DFT results

TaV4P5 (space group P-6m2) by DFT-r2SCAN → formation energy -0.90 eV/atom
Si(TeO3)2 (space group P21) by r2SCAN+rVV10 → formation energy -1.65 eV/atom
Sn3Ge2As2Te5 (space group P3m1) by rev-vdW-DF2 → formation energy -0.14 eV/atom
RbPCl6 (space group No. 166) by r2SCAN+rVV10 → formation energy -1.16 eV/atom